Relaxed structures from a DFT study of an adlayer of MeCp on Rh(100)

They can include metastable forms and reference structures, such as a clean host or a free molecule. Learned potentials proposed many of the starting structures, and made any amorphous part.

A slab (C12H14Rh125), relaxed in rev-vdW-DF2 with the first 75 atoms held:
151
Lattice="13.4753 0 0 0 13.4753 0 0 0 25" pbc="T T F"
Rh 0 0 6
Rh 2.695 0 6
Rh 5.39 0 6
Rh 8.085 0 6
Rh 10.78 0 6
Rh 0 2.695 6
Rh 2.695 2.695 6
Rh 5.39 2.695 6
Rh 8.085 2.695 6
Rh 10.78 2.695 6
Rh 0 5.39 6
Rh 2.695 5.39 6
Rh 5.39 5.39 6
Rh 8.085 5.39 6
Rh 10.78 5.39 6
Rh 0 8.085 6
Rh 2.695 8.085 6
Rh 5.39 8.085 6
Rh 8.085 8.085 6
Rh 10.78 8.085 6
Rh 0 10.78 6
Rh 2.695 10.78 6
Rh 5.39 10.78 6
Rh 8.085 10.78 6
Rh 10.78 10.78 6
Rh 1.348 1.348 7.906
Rh 4.043 1.348 7.906
Rh 6.738 1.348 7.906
Rh 9.433 1.348 7.906
Rh 12.128 1.348 7.906
Rh 1.348 4.043 7.906
Rh 4.043 4.043 7.906
Rh 6.738 4.043 7.906
Rh 9.433 4.043 7.906
Rh 12.128 4.043 7.906
Rh 1.348 6.738 7.906
Rh 4.043 6.738 7.906
Rh 6.738 6.738 7.906
Rh 9.433 6.738 7.906
Rh 12.128 6.738 7.906
Rh 1.348 9.433 7.906
Rh 4.043 9.433 7.906
Rh 6.738 9.433 7.906
Rh 9.433 9.433 7.906
Rh 12.128 9.433 7.906
Rh 1.348 12.128 7.906
Rh 4.043 12.128 7.906
Rh 6.738 12.128 7.906
Rh 9.433 12.128 7.906
Rh 12.128 12.128 7.906
Rh 0 0 9.811
Rh 2.695 0 9.811
Rh 5.39 0 9.811
Rh 8.085 0 9.811
Rh 10.78 0 9.811
Rh 0 2.695 9.811
Rh 2.695 2.695 9.811
Rh 5.39 2.695 9.811
Rh 8.085 2.695 9.811
Rh 10.78 2.695 9.811
Rh 0 5.39 9.811
Rh 2.695 5.39 9.811
Rh 5.39 5.39 9.811
Rh 8.085 5.39 9.811
Rh 10.78 5.39 9.811
Rh 0 8.085 9.811
Rh 2.695 8.085 9.811
Rh 5.39 8.085 9.811
Rh 8.085 8.085 9.811
Rh 10.78 8.085 9.811
Rh 0 10.78 9.811
Rh 2.695 10.78 9.811
Rh 5.39 10.78 9.811
Rh 8.085 10.78 9.811
Rh 10.78 10.78 9.811
Rh 1.339 1.341 11.737
Rh 4.041 1.35 11.73
Rh 12.132 1.338 11.743
Rh 6.738 1.353 11.724
Rh 9.434 1.35 11.724
Rh 1.348 4.04 11.73
Rh 4.048 4.047 11.741
Rh 9.428 4.043 11.726
Rh 12.126 4.039 11.724
Rh 6.726 4.058 11.749
Rh 1.345 6.737 11.733
Rh 4.053 6.731 11.718
Rh 6.74 6.74 11.747
Rh 9.432 6.737 11.723
Rh 12.125 6.74 11.722
Rh 4.046 9.428 11.747
Rh 6.737 9.43 11.735
Rh 9.435 9.433 11.719
Rh 12.136 9.441 11.74
Rh 1.338 12.127 11.719
Rh 4.045 12.127 11.734
Rh 6.741 12.128 11.722
Rh 9.434 12.129 11.722
Rh 12.126 12.126 11.748
Rh 1.346 9.437 11.751
Rh 2.691 2.691 13.546
Rh 13.46 8.062 13.549
Rh 5.409 10.799 13.548
Rh -0.001 0.019 13.643
Rh 5.408 -0.001 13.553
Rh 8.082 0.002 13.555
Rh 10.752 0.005 13.552
Rh -0.001 2.72 13.552
Rh 5.391 2.667 13.552
Rh 8.087 2.695 13.555
Rh 10.777 2.697 13.554
Rh 2.695 5.394 13.594
Rh 8.111 5.389 13.553
Rh 10.783 5.389 13.556
Rh 13.456 5.389 13.553
Rh 2.71 8.045 13.596
Rh 5.387 8.096 13.607
Rh 8.114 8.094 13.551
Rh 10.781 8.085 13.556
Rh 2.692 10.812 13.595
Rh 8.085 10.781 13.556
Rh 10.75 10.775 13.55
Rh 13.469 10.759 13.635
Rh 2.689 13.468 13.596
Rh 5.402 5.366 13.68
C 3.18 5.939 15.596
C 3.265 7.42 15.565
C 4.7 7.775 15.605
C 0.814 10.954 15.631
C 2.203 11.442 15.577
C 2.147 12.924 15.584
C 4.554 5.407 15.716
C 5.459 6.532 15.68
C 13.409 12.102 15.658
C 0.722 13.326 15.675
H 4.265 3.288 16.046
H 6.486 6.488 16.044
H 12.379 12.063 16.012
H 0.828 1.966 16.12
H 2.538 8.008 16.14
H 5.045 8.685 16.108
H 0.55 9.998 16.092
H 2.996 10.931 16.137
H 2.897 0.011 16.155
H 2.365 5.457 16.15
H 12.697 1.24 16.4
H 5.914 3.869 16.411
C 0.304 1.059 16.471
C 4.848 4.131 16.457
H 0.562 0.913 17.537
H 4.565 4.245 17.521

A slab (C12H14Rh125), relaxed in rev-vdW-DF2 with the first 75 atoms held:
151
Lattice="13.4753 0 0 0 13.4753 0 0 0 25" pbc="T T F"
Rh 0 0 6
Rh 2.695 0 6
Rh 5.39 0 6
Rh 8.085 0 6
Rh 10.78 0 6
Rh 0 2.695 6
Rh 2.695 2.695 6
Rh 5.39 2.695 6
Rh 8.085 2.695 6
Rh 10.78 2.695 6
Rh 0 5.39 6
Rh 2.695 5.39 6
Rh 5.39 5.39 6
Rh 8.085 5.39 6
Rh 10.78 5.39 6
Rh 0 8.085 6
Rh 2.695 8.085 6
Rh 5.39 8.085 6
Rh 8.085 8.085 6
Rh 10.78 8.085 6
Rh 0 10.78 6
Rh 2.695 10.78 6
Rh 5.39 10.78 6
Rh 8.085 10.78 6
Rh 10.78 10.78 6
Rh 1.348 1.348 7.906
Rh 4.043 1.348 7.906
Rh 6.738 1.348 7.906
Rh 9.433 1.348 7.906
Rh 12.128 1.348 7.906
Rh 1.348 4.043 7.906
Rh 4.043 4.043 7.906
Rh 6.738 4.043 7.906
Rh 9.433 4.043 7.906
Rh 12.128 4.043 7.906
Rh 1.348 6.738 7.906
Rh 4.043 6.738 7.906
Rh 6.738 6.738 7.906
Rh 9.433 6.738 7.906
Rh 12.128 6.738 7.906
Rh 1.348 9.433 7.906
Rh 4.043 9.433 7.906
Rh 6.738 9.433 7.906
Rh 9.433 9.433 7.906
Rh 12.128 9.433 7.906
Rh 1.348 12.128 7.906
Rh 4.043 12.128 7.906
Rh 6.738 12.128 7.906
Rh 9.433 12.128 7.906
Rh 12.128 12.128 7.906
Rh 0 0 9.811
Rh 2.695 0 9.811
Rh 5.39 0 9.811
Rh 8.085 0 9.811
Rh 10.78 0 9.811
Rh 0 2.695 9.811
Rh 2.695 2.695 9.811
Rh 5.39 2.695 9.811
Rh 8.085 2.695 9.811
Rh 10.78 2.695 9.811
Rh 0 5.39 9.811
Rh 2.695 5.39 9.811
Rh 5.39 5.39 9.811
Rh 8.085 5.39 9.811
Rh 10.78 5.39 9.811
Rh 0 8.085 9.811
Rh 2.695 8.085 9.811
Rh 5.39 8.085 9.811
Rh 8.085 8.085 9.811
Rh 10.78 8.085 9.811
Rh 0 10.78 9.811
Rh 2.695 10.78 9.811
Rh 5.39 10.78 9.811
Rh 8.085 10.78 9.811
Rh 10.78 10.78 9.811
Rh 1.347 1.347 11.747
Rh 4.04 1.348 11.725
Rh 9.434 1.345 11.736
Rh 12.135 1.342 11.718
Rh 6.735 1.35 11.721
Rh 1.349 4.042 11.734
Rh 4.044 4.042 11.72
Rh 12.13 4.043 11.743
Rh 6.744 4.052 11.739
Rh 1.35 6.738 11.722
Rh 4.044 6.739 11.723
Rh 6.736 6.737 11.748
Rh 9.424 6.738 11.72
Rh 12.131 6.739 11.733
Rh 1.35 9.438 11.723
Rh 4.044 9.437 11.725
Rh 6.741 9.423 11.743
Rh 9.425 9.429 11.737
Rh 12.128 9.435 11.728
Rh 1.337 12.141 11.747
Rh 4.039 12.128 11.727
Rh 6.736 12.124 11.724
Rh 9.437 12.128 11.734
Rh 12.132 12.13 11.742
Rh 9.429 4.048 11.751
Rh 8.068 2.675 13.547
Rh 0.019 5.407 13.549
Rh 10.78 10.773 13.549
Rh 2.721 0.002 13.552
Rh 5.392 -0.001 13.556
Rh 8.061 0.001 13.552
Rh 10.77 0.008 13.611
Rh 2.719 2.704 13.553
Rh 5.391 2.696 13.557
Rh 10.794 2.665 13.592
Rh 13.465 2.7 13.601
Rh 2.695 5.391 13.555
Rh 5.36 5.385 13.55
Rh 8.079 5.371 13.637
Rh 10.778 5.423 13.594
Rh 0.018 8.087 13.553
Rh 2.693 8.087 13.555
Rh 5.362 8.091 13.552
Rh 8.085 8.105 13.642
Rh 10.775 8.079 13.594
Rh 0 10.752 13.55
Rh 2.695 10.78 13.557
Rh 5.389 10.782 13.555
Rh 8.086 10.805 13.552
Rh 0.021 13.456 13.661
C 11.08 0.622 15.641
C 11.346 2.084 15.568
C 12.815 2.282 15.592
C 8.91 5.563 15.631
C 10.297 6.056 15.577
C 10.235 7.538 15.582
C 13.433 0.954 15.663
C 8.025 6.708 15.659
C 8.809 7.935 15.673
C 12.392 13.436 15.663
H 6.995 6.665 16.015
H 12.517 12.422 16.044
H 0.957 0.792 16.068
H 13.251 3.134 16.127
H 8.65 4.605 16.09
H 11.093 5.549 16.135
H 8.906 10.052 16.105
H 8.987 0.574 16.207
H 10.705 2.758 16.154
H 10.983 8.105 16.152
H 7.307 9.32 16.406
H 9.83 12.491 16.399
C 9.944 0.105 16.491
C 8.39 9.145 16.467
H 8.661 9.007 17.531
H 10.136 0.342 17.555

A slab (C12H14Rh125), relaxed in rev-vdW-DF2 with the first 75 atoms held:
151
Lattice="13.4753 0 0 0 13.4753 0 0 0 25" pbc="T T F"
Rh 0 0 6
Rh 2.695 0 6
Rh 5.39 0 6
Rh 8.085 0 6
Rh 10.78 0 6
Rh 0 2.695 6
Rh 2.695 2.695 6
Rh 5.39 2.695 6
Rh 8.085 2.695 6
Rh 10.78 2.695 6
Rh 0 5.39 6
Rh 2.695 5.39 6
Rh 5.39 5.39 6
Rh 8.085 5.39 6
Rh 10.78 5.39 6
Rh 0 8.085 6
Rh 2.695 8.085 6
Rh 5.39 8.085 6
Rh 8.085 8.085 6
Rh 10.78 8.085 6
Rh 0 10.78 6
Rh 2.695 10.78 6
Rh 5.39 10.78 6
Rh 8.085 10.78 6
Rh 10.78 10.78 6
Rh 1.348 1.348 7.906
Rh 4.043 1.348 7.906
Rh 6.738 1.348 7.906
Rh 9.433 1.348 7.906
Rh 12.128 1.348 7.906
Rh 1.348 4.043 7.906
Rh 4.043 4.043 7.906
Rh 6.738 4.043 7.906
Rh 9.433 4.043 7.906
Rh 12.128 4.043 7.906
Rh 1.348 6.738 7.906
Rh 4.043 6.738 7.906
Rh 6.738 6.738 7.906
Rh 9.433 6.738 7.906
Rh 12.128 6.738 7.906
Rh 1.348 9.433 7.906
Rh 4.043 9.433 7.906
Rh 6.738 9.433 7.906
Rh 9.433 9.433 7.906
Rh 12.128 9.433 7.906
Rh 1.348 12.128 7.906
Rh 4.043 12.128 7.906
Rh 6.738 12.128 7.906
Rh 9.433 12.128 7.906
Rh 12.128 12.128 7.906
Rh 0 0 9.811
Rh 2.695 0 9.811
Rh 5.39 0 9.811
Rh 8.085 0 9.811
Rh 10.78 0 9.811
Rh 0 2.695 9.811
Rh 2.695 2.695 9.811
Rh 5.39 2.695 9.811
Rh 8.085 2.695 9.811
Rh 10.78 2.695 9.811
Rh 0 5.39 9.811
Rh 2.695 5.39 9.811
Rh 5.39 5.39 9.811
Rh 8.085 5.39 9.811
Rh 10.78 5.39 9.811
Rh 0 8.085 9.811
Rh 2.695 8.085 9.811
Rh 5.39 8.085 9.811
Rh 8.085 8.085 9.811
Rh 10.78 8.085 9.811
Rh 0 10.78 9.811
Rh 2.695 10.78 9.811
Rh 5.39 10.78 9.811
Rh 8.085 10.78 9.811
Rh 10.78 10.78 9.811
Rh 1.347 1.348 11.747
Rh 4.04 1.347 11.725
Rh 6.735 1.349 11.721
Rh 9.434 1.344 11.736
Rh 12.136 1.342 11.718
Rh 1.348 4.042 11.734
Rh 4.043 4.042 11.719
Rh 9.429 4.047 11.75
Rh 12.13 4.043 11.744
Rh 6.742 4.05 11.737
Rh 1.35 6.738 11.722
Rh 4.043 6.739 11.723
Rh 6.736 6.736 11.748
Rh 9.424 6.739 11.719
Rh 12.131 6.739 11.734
Rh 1.35 9.438 11.723
Rh 4.045 9.436 11.726
Rh 6.743 9.421 11.744
Rh 9.425 9.429 11.739
Rh 12.128 9.435 11.728
Rh 1.337 12.141 11.747
Rh 4.039 12.127 11.726
Rh 6.737 12.123 11.724
Rh 9.436 12.128 11.734
Rh 12.132 12.131 11.741
Rh 8.068 2.675 13.547
Rh 0.018 5.408 13.549
Rh 10.782 10.774 13.549
Rh 2.722 0.001 13.552
Rh 8.061 0.001 13.552
Rh 10.772 0.008 13.61
Rh 2.719 2.704 13.553
Rh 5.39 2.695 13.556
Rh 10.793 2.665 13.592
Rh 13.465 2.702 13.601
Rh 2.695 5.391 13.555
Rh 5.36 5.384 13.55
Rh 8.082 5.372 13.627
Rh 10.775 5.425 13.595
Rh 0.018 8.088 13.553
Rh 2.692 8.087 13.555
Rh 5.362 8.089 13.552
Rh 10.775 8.08 13.595
Rh 0 10.753 13.55
Rh 2.695 10.78 13.557
Rh 5.389 10.782 13.555
Rh 8.086 10.805 13.552
Rh 5.393 13.474 13.556
Rh 8.08 8.106 13.653
Rh 0.02 13.456 13.662
C 11.094 0.615 15.64
C 11.341 2.081 15.568
C 12.807 2.297 15.593
C 8.869 5.598 15.623
C 10.27 6.056 15.573
C 10.247 7.539 15.587
C 13.442 0.978 15.664
C 8.016 6.771 15.661
C 8.832 7.972 15.685
C 12.416 13.446 15.663
H 6.985 6.75 16.015
H 0.971 0.83 16.062
H 13.232 3.156 16.125
H 8.585 4.654 16.095
H 11.049 5.527 16.137
H 8.967 10.091 16.089
H 12.553 12.435 16.051
H 9.004 0.544 16.216
H 10.689 2.745 16.153
H 11.013 8.084 16.154
H 7.36 9.387 16.412
H 9.866 12.471 16.405
C 9.968 0.086 16.496
C 8.441 9.197 16.467
H 8.717 9.068 17.53
H 10.162 0.327 17.559

A slab (C18H21Rh125), relaxed in rev-vdW-DF2 with the first 75 atoms held:
164
Lattice="13.4753 0 0 0 13.4753 0 0 0 25" pbc="T T F"
Rh 0 0 6
Rh 2.695 0 6
Rh 5.39 0 6
Rh 8.085 0 6
Rh 10.78 0 6
Rh 0 2.695 6
Rh 2.695 2.695 6
Rh 5.39 2.695 6
Rh 8.085 2.695 6
Rh 10.78 2.695 6
Rh 0 5.39 6
Rh 2.695 5.39 6
Rh 5.39 5.39 6
Rh 8.085 5.39 6
Rh 10.78 5.39 6
Rh 0 8.085 6
Rh 2.695 8.085 6
Rh 5.39 8.085 6
Rh 8.085 8.085 6
Rh 10.78 8.085 6
Rh 0 10.78 6
Rh 2.695 10.78 6
Rh 5.39 10.78 6
Rh 8.085 10.78 6
Rh 10.78 10.78 6
Rh 1.348 1.348 7.906
Rh 4.043 1.348 7.906
Rh 6.738 1.348 7.906
Rh 9.433 1.348 7.906
Rh 12.128 1.348 7.906
Rh 1.348 4.043 7.906
Rh 4.043 4.043 7.906
Rh 6.738 4.043 7.906
Rh 9.433 4.043 7.906
Rh 12.128 4.043 7.906
Rh 1.348 6.738 7.906
Rh 4.043 6.738 7.906
Rh 6.738 6.738 7.906
Rh 9.433 6.738 7.906
Rh 12.128 6.738 7.906
Rh 1.348 9.433 7.906
Rh 4.043 9.433 7.906
Rh 6.738 9.433 7.906
Rh 9.433 9.433 7.906
Rh 12.128 9.433 7.906
Rh 1.348 12.128 7.906
Rh 4.043 12.128 7.906
Rh 6.738 12.128 7.906
Rh 9.433 12.128 7.906
Rh 12.128 12.128 7.906
Rh 0 0 9.811
Rh 2.695 0 9.811
Rh 5.39 0 9.811
Rh 8.085 0 9.811
Rh 10.78 0 9.811
Rh 0 2.695 9.811
Rh 2.695 2.695 9.811
Rh 5.39 2.695 9.811
Rh 8.085 2.695 9.811
Rh 10.78 2.695 9.811
Rh 0 5.39 9.811
Rh 2.695 5.39 9.811
Rh 5.39 5.39 9.811
Rh 8.085 5.39 9.811
Rh 10.78 5.39 9.811
Rh 0 8.085 9.811
Rh 2.695 8.085 9.811
Rh 5.39 8.085 9.811
Rh 8.085 8.085 9.811
Rh 10.78 8.085 9.811
Rh 0 10.78 9.811
Rh 2.695 10.78 9.811
Rh 5.39 10.78 9.811
Rh 8.085 10.78 9.811
Rh 10.78 10.78 9.811
Rh 1.343 1.348 11.737
Rh 4.04 1.343 11.73
Rh 6.74 1.346 11.719
Rh 9.442 1.362 11.738
Rh 12.124 1.351 11.749
Rh 1.349 4.042 11.74
Rh 4.05 4.041 11.733
Rh 6.739 4.045 11.73
Rh 9.434 4.04 11.74
Rh 12.121 4.037 11.716
Rh 1.348 6.74 11.738
Rh 4.053 6.743 11.714
Rh 6.738 6.742 11.74
Rh 9.432 6.736 11.728
Rh 12.122 6.741 11.732
Rh 1.353 9.435 11.744
Rh 6.724 9.421 11.742
Rh 9.431 9.435 11.719
Rh 12.145 9.451 11.741
Rh 1.34 12.121 11.711
Rh 4.042 12.123 11.735
Rh 6.739 12.125 11.722
Rh 9.43 12.132 11.72
Rh 12.13 12.127 11.741
Rh 4.043 9.427 11.75
Rh 2.711 2.69 13.548
Rh 8.057 2.695 13.548
Rh 8.086 5.391 13.548
Rh 8.115 8.087 13.547
Rh 10.781 8.108 13.549
Rh 13.46 8.078 13.545
Rh 5.408 10.804 13.547
Rh 10.748 10.778 13.548
Rh 10.755 13.461 13.545
Rh 5.407 0.003 13.553
Rh 8.082 0.002 13.556
Rh 0.005 2.725 13.596
Rh 5.388 2.67 13.551
Rh 2.727 5.395 13.589
Rh 5.386 5.377 13.605
Rh 10.787 5.404 13.607
Rh 13.445 5.383 13.592
Rh 2.693 8.046 13.598
Rh 2.699 10.807 13.593
Rh 8.083 10.779 13.556
Rh 0.008 13.458 13.587
Rh 2.673 13.463 13.6
Rh 10.759 2.678 13.663
Rh 5.41 8.105 13.665
Rh 13.45 10.765 13.694
C 13.056 3.371 15.587
C 12.849 4.84 15.566
C 11.386 5.098 15.639
C 4.797 5.675 15.639
C 3.332 5.925 15.564
C 3.118 7.393 15.585
C 2.34 11.445 15.594
C 2.031 12.893 15.56
C 0.553 13.023 15.597
C 11.729 2.747 15.66
C 10.732 3.783 15.663
C 5.445 6.993 15.662
C 4.443 8.024 15.661
C 1.067 10.728 15.684
C 13.453 11.669 15.729
H 9.717 3.653 16.044
H 6.458 7.128 16.042
H 11.341 12.026 16.049
H 2.649 0.119 16.136
H 11.565 1.747 16.065
H 0.435 2.949 16.13
H 2.666 5.275 16.15
H 2.267 7.805 16.141
H 4.6 9.022 16.072
H 0.988 9.709 16.065
H 3.234 11.087 16.116
H 0.1 0.376 16.155
H 4.861 3.583 16.202
H 0.043 5.485 16.152
H 11.335 7.189 16.202
H 6.415 4.433 16.384
H 9.775 6.35 16.387
H 11.867 10.364 16.416
C 5.326 4.542 16.486
C 10.864 6.233 16.488
C 12.165 11.421 16.465
H 12.285 11.699 17.529
H 5.094 4.731 17.552
H 11.096 6.042 17.554

A slab (C18H21Rh125), relaxed in rev-vdW-DF2 with the first 75 atoms held:
164
Lattice="13.4753 0 0 0 13.4753 0 0 0 25" pbc="T T F"
Rh 0 0 6
Rh 2.695 0 6
Rh 5.39 0 6
Rh 8.085 0 6
Rh 10.78 0 6
Rh 0 2.695 6
Rh 2.695 2.695 6
Rh 5.39 2.695 6
Rh 8.085 2.695 6
Rh 10.78 2.695 6
Rh 0 5.39 6
Rh 2.695 5.39 6
Rh 5.39 5.39 6
Rh 8.085 5.39 6
Rh 10.78 5.39 6
Rh 0 8.085 6
Rh 2.695 8.085 6
Rh 5.39 8.085 6
Rh 8.085 8.085 6
Rh 10.78 8.085 6
Rh 0 10.78 6
Rh 2.695 10.78 6
Rh 5.39 10.78 6
Rh 8.085 10.78 6
Rh 10.78 10.78 6
Rh 1.348 1.348 7.906
Rh 4.043 1.348 7.906
Rh 6.738 1.348 7.906
Rh 9.433 1.348 7.906
Rh 12.128 1.348 7.906
Rh 1.348 4.043 7.906
Rh 4.043 4.043 7.906
Rh 6.738 4.043 7.906
Rh 9.433 4.043 7.906
Rh 12.128 4.043 7.906
Rh 1.348 6.738 7.906
Rh 4.043 6.738 7.906
Rh 6.738 6.738 7.906
Rh 9.433 6.738 7.906
Rh 12.128 6.738 7.906
Rh 1.348 9.433 7.906
Rh 4.043 9.433 7.906
Rh 6.738 9.433 7.906
Rh 9.433 9.433 7.906
Rh 12.128 9.433 7.906
Rh 1.348 12.128 7.906
Rh 4.043 12.128 7.906
Rh 6.738 12.128 7.906
Rh 9.433 12.128 7.906
Rh 12.128 12.128 7.906
Rh 0 0 9.811
Rh 2.695 0 9.811
Rh 5.39 0 9.811
Rh 8.085 0 9.811
Rh 10.78 0 9.811
Rh 0 2.695 9.811
Rh 2.695 2.695 9.811
Rh 5.39 2.695 9.811
Rh 8.085 2.695 9.811
Rh 10.78 2.695 9.811
Rh 0 5.39 9.811
Rh 2.695 5.39 9.811
Rh 5.39 5.39 9.811
Rh 8.085 5.39 9.811
Rh 10.78 5.39 9.811
Rh 0 8.085 9.811
Rh 2.695 8.085 9.811
Rh 5.39 8.085 9.811
Rh 8.085 8.085 9.811
Rh 10.78 8.085 9.811
Rh 0 10.78 9.811
Rh 2.695 10.78 9.811
Rh 5.39 10.78 9.811
Rh 8.085 10.78 9.811
Rh 10.78 10.78 9.811
Rh 1.349 1.346 11.731
Rh 12.133 1.348 11.735
Rh 4.045 1.351 11.739
Rh 6.733 1.356 11.714
Rh 9.435 1.35 11.745
Rh 1.349 4.044 11.722
Rh 4.051 4.031 11.739
Rh 6.736 4.044 11.735
Rh 9.433 4.046 11.729
Rh 12.128 4.045 11.72
Rh 1.35 6.739 11.722
Rh 4.04 6.733 11.732
Rh 6.737 6.737 11.736
Rh 12.126 6.739 11.72
Rh 9.421 6.751 11.734
Rh 1.334 9.444 11.74
Rh 4.037 9.426 11.734
Rh 6.743 9.425 11.715
Rh 9.431 9.432 11.75
Rh 12.128 9.435 11.741
Rh 1.347 12.126 11.736
Rh 4.044 12.129 11.738
Rh 6.736 12.128 11.743
Rh 12.135 12.125 11.714
Rh 9.431 12.125 11.752
Rh 2.67 2.694 13.549
Rh 10.798 2.715 13.546
Rh 5.383 5.392 13.544
Rh 8.093 5.388 13.543
Rh 10.8 8.061 13.548
Rh 2.707 10.783 13.547
Rh 2.698 0.001 13.55
Rh 5.399 0.014 13.597
Rh 8.059 0.037 13.593
Rh 13.47 0.009 13.604
Rh 0.001 2.719 13.552
Rh 8.093 2.692 13.599
Rh 0.001 5.391 13.555
Rh 2.694 5.387 13.555
Rh 10.778 5.392 13.554
Rh -0.001 8.057 13.551
Rh 2.673 8.084 13.551
Rh 5.378 8.088 13.599
Rh 5.396 10.745 13.595
Rh 8.057 10.768 13.594
Rh 10.796 10.795 13.596
Rh 10.813 13.463 13.596
Rh 5.367 2.717 13.664
Rh 8.105 8.064 13.664
Rh 0.022 10.759 13.663
C 6.062 0.427 15.592
C 7.526 0.669 15.562
C 7.747 2.141 15.63
C 5.703 8.646 15.633
C 5.932 10.115 15.564
C 7.396 10.351 15.587
C 11.201 11.436 15.59
C 11.416 12.904 15.565
C 12.883 13.151 15.635
C 5.406 1.734 15.672
C 6.412 2.759 15.663
C 7.033 8.02 15.662
C 8.047 9.038 15.665
C 12.521 10.802 15.668
C 0.051 11.829 15.663
H 6.259 3.769 16.048
H 7.182 7.009 16.045
H 1.065 11.694 16.044
H 4.397 1.865 16.065
H 9.052 8.896 16.065
H 12.671 9.798 16.065
H 10.349 11.018 16.139
H 7.8 11.209 16.135
H 5.656 13.041 16.132
H 8.187 0.025 16.16
H 10.758 0.073 16.163
H 12.944 1.764 16.217
H 9.838 2.278 16.2
H 3.617 8.562 16.215
H 5.27 10.762 16.156
H 1.024 0.915 16.392
H 8.927 3.789 16.409
H 4.478 7.012 16.378
C 13.41 0.803 16.492
C 8.859 2.695 16.492
C 4.582 8.101 16.487
H 13.176 0.604 17.556
H 8.678 2.435 17.553
H 4.779 8.327 17.553

A slab (C18H21Rh125), relaxed in rev-vdW-DF2 with the first 75 atoms held:
164
Lattice="13.4753 0 0 0 13.4753 0 0 0 25" pbc="T T F"
Rh 0 0 6
Rh 2.695 0 6
Rh 5.39 0 6
Rh 8.085 0 6
Rh 10.78 0 6
Rh 0 2.695 6
Rh 2.695 2.695 6
Rh 5.39 2.695 6
Rh 8.085 2.695 6
Rh 10.78 2.695 6
Rh 0 5.39 6
Rh 2.695 5.39 6
Rh 5.39 5.39 6
Rh 8.085 5.39 6
Rh 10.78 5.39 6
Rh 0 8.085 6
Rh 2.695 8.085 6
Rh 5.39 8.085 6
Rh 8.085 8.085 6
Rh 10.78 8.085 6
Rh 0 10.78 6
Rh 2.695 10.78 6
Rh 5.39 10.78 6
Rh 8.085 10.78 6
Rh 10.78 10.78 6
Rh 1.348 1.348 7.906
Rh 4.043 1.348 7.906
Rh 6.738 1.348 7.906
Rh 9.433 1.348 7.906
Rh 12.128 1.348 7.906
Rh 1.348 4.043 7.906
Rh 4.043 4.043 7.906
Rh 6.738 4.043 7.906
Rh 9.433 4.043 7.906
Rh 12.128 4.043 7.906
Rh 1.348 6.738 7.906
Rh 4.043 6.738 7.906
Rh 6.738 6.738 7.906
Rh 9.433 6.738 7.906
Rh 12.128 6.738 7.906
Rh 1.348 9.433 7.906
Rh 4.043 9.433 7.906
Rh 6.738 9.433 7.906
Rh 9.433 9.433 7.906
Rh 12.128 9.433 7.906
Rh 1.348 12.128 7.906
Rh 4.043 12.128 7.906
Rh 6.738 12.128 7.906
Rh 9.433 12.128 7.906
Rh 12.128 12.128 7.906
Rh 0 0 9.811
Rh 2.695 0 9.811
Rh 5.39 0 9.811
Rh 8.085 0 9.811
Rh 10.78 0 9.811
Rh 0 2.695 9.811
Rh 2.695 2.695 9.811
Rh 5.39 2.695 9.811
Rh 8.085 2.695 9.811
Rh 10.78 2.695 9.811
Rh 0 5.39 9.811
Rh 2.695 5.39 9.811
Rh 5.39 5.39 9.811
Rh 8.085 5.39 9.811
Rh 10.78 5.39 9.811
Rh 0 8.085 9.811
Rh 2.695 8.085 9.811
Rh 5.39 8.085 9.811
Rh 8.085 8.085 9.811
Rh 10.78 8.085 9.811
Rh 0 10.78 9.811
Rh 2.695 10.78 9.811
Rh 5.39 10.78 9.811
Rh 8.085 10.78 9.811
Rh 10.78 10.78 9.811
Rh 6.736 1.345 11.749
Rh 9.428 1.346 11.735
Rh 12.123 1.346 11.73
Rh 1.342 1.353 11.729
Rh 4.05 1.359 11.714
Rh 1.347 4.047 11.726
Rh 4.048 4.041 11.74
Rh 6.723 4.025 11.745
Rh 9.429 4.043 11.722
Rh 12.126 4.045 11.719
Rh 1.344 6.742 11.74
Rh 4.038 6.738 11.731
Rh 6.738 6.735 11.719
Rh 9.437 6.736 11.719
Rh 12.142 6.746 11.738
Rh 1.343 9.426 11.716
Rh 4.045 9.427 11.732
Rh 9.432 9.434 11.741
Rh 12.132 9.428 11.748
Rh 6.757 9.45 11.741
Rh 1.349 12.131 11.739
Rh 4.047 12.132 11.74
Rh 6.741 12.134 11.745
Rh 9.427 12.12 11.711
Rh 12.13 12.124 11.738
Rh 13.472 0.018 13.548
Rh 8.108 2.714 13.548
Rh 2.691 5.388 13.546
Rh 5.393 5.42 13.548
Rh 13.472 5.362 13.549
Rh 5.414 8.089 13.55
Rh 8.083 8.052 13.548
Rh 10.766 8.06 13.544
Rh 5.385 10.765 13.544
Rh 2.702 0.041 13.59
Rh 8.118 0.004 13.595
Rh 2.69 2.695 13.589
Rh 10.785 2.711 13.553
Rh 13.455 2.697 13.551
Rh 8.085 5.388 13.554
Rh 10.78 5.387 13.555
Rh 2.713 8.094 13.617
Rh 0.031 10.786 13.594
Rh 2.687 10.755 13.589
Rh 10.765 10.786 13.585
Rh 5.357 13.469 13.6
Rh 10.772 13.452 13.598
Rh 5.403 2.72 13.692
Rh 13.458 8.068 13.659
Rh 8.072 10.755 13.694
C 4.679 0.338 15.594
C 3.24 0.682 15.557
C 3.143 2.162 15.597
C 2.433 8.727 15.646
C 2.138 10.183 15.568
C 0.665 10.353 15.584
C 10.333 11.321 15.596
C 10.218 12.801 15.559
C 8.774 13.125 15.593
C 5.427 1.592 15.682
C 4.511 2.705 15.723
C 1.137 8.04 15.663
C 0.074 9.01 15.655
C 8.973 10.76 15.727
C 8.043 11.86 15.683
H 4.203 4.819 16.036
H 1.029 7.02 16.036
H 2.517 0.087 16.131
H 8.431 0.547 16.118
H 6.447 1.649 16.062
H 2.32 2.638 16.145
H 9.31 8.645 16.051
H 12.557 8.822 16.071
H 0.222 11.195 16.131
H 7.024 11.792 16.064
H 5.014 12.911 16.118
H 10.927 13.412 16.133
H 4.529 8.718 16.189
H 2.764 10.872 16.153
H 11.156 10.858 16.154
H 5.853 4.258 16.418
H 3.713 7.151 16.416
H 7.652 9.188 16.419
C 4.789 3.985 16.46
C 3.583 8.239 16.494
C 8.712 9.476 16.466
H 4.499 3.877 17.523
H 8.993 9.595 17.529
H 3.399 8.491 17.556
